According to scattering in proportion to the density of states in r2SCAN with spin-orbit coupling, Te<sub>4</sub>Th (P4/nbm, tetragonal) (temperature: 300, doping: 20) has a Seebeck coefficient at 300 K and an electron concentration of 10²⁰ cm⁻³ with a scattering rate proportional to the density of states of -253 μV K⁻¹ and a thermoelectric power for 10²⁰ holes/cm³ at 300 K in the DOS scattering model of 66 μV K⁻¹.